DFT results

* the reaction cyclo[C(CHC)CCCHCHCH]* → cyclo[C(CC)CCCHCHCH]* + H* on Mo(321): rev-vdW-DF2 (remark: not checked against measurements) reaction energy at infinite separation of the adsorbed species -0.19 eV
* reaction Ru(dmbd)(CO)3* + O* → Ru(CH3C(CH2)C(CH2)CH2)(CO)3* + OH* on Ru(10-15), dmbd: 2,3-dimethylbutadiene: optB88-vdW//rev-vdW-DF2 (remark: this method puts whole depositions too far uphill) reaction energy at infinite separation of the adsorbed species -0.51 eV
* amorphous Al2O3 with 7.2 OH per nm², reaction O-[C4H12NSi]* + MoO2Br2 → O-MoOBr2(O[C4H12NSi])* at a full inhibitor layer of bis(dimethylamino)dimethylsilane (bound by SiMe2(NMe2)2 + H* → SiC4H12N* + C2H7N; 1.8 per nm²), 1.11 nm² cell: rev-vdW-DF2//r²SCAN+rVV10 (remark: not checked against measurements; one patch of a glass that a learned potential made; the slab has a lower form) reaction energy from the separated reactants to the adsorbed products -0.64 eV
* amorphous-phase SiO2, reaction Si-O + CH3OH → Si-OCH3 + H-O of one molecule with one Si-O bond, lowest found in a search over such bonds: r²SCAN+rVV10 (remark: this method missed its lab check on reaction energies; a learned potential made the glass) energy change on reaction, starting from the free gas and the gas-free glass (negative when favoured) -1.03 eV
* bare (110) face of tungsten, reaction C6H18NSi2* + H2O → SiMe3(NHSiMe3) + OH* at a full inhibitor layer of hexamethyldisilazane (bound by SiMe3(NHSiMe3) → Si2C6H18N* + ½ H2; 2.0 per nm²), 1.48 nm² cell: optB88-vdW//r²SCAN+rVV10 (remark: r2SCAN+rVV10 missed its lab check on layers' densities and losses; some of the layer's molecules broke further as it was packed) reaction energy from the separated reactants to the adsorbed products -1.25 eV, ΔE, separated reactants → separated products -0.06 eV, ΔE_rxn (separated reactants → separated products, surface annealed) -0.38 eV, desorption energy of the gaseous by-product 1.18 eV